Calculated properties

MoSeS, atomically thin sheet by PBE → work function 5.35 eV
SnCuO$_2$ (P4mm), atomically thin sheet, 3 layers thick by PBE+D3(BJ) (remark: doubtful: the k-mesh, or the interpolation on it, may be too coarse) → work function 4.95 eV
BiSbTe$_3$, neutral Sb-site vacancy in a sheet, simulation box of 20 atoms by r²SCAN (remark: doubtful) → work function 4.45 eV
NiAl$_3$ (11$\bar{2}$0) surface (R$\bar{3}$m), 7.2-Å-thick slab by r²SCAN+rVV10 → work function 4.35 eV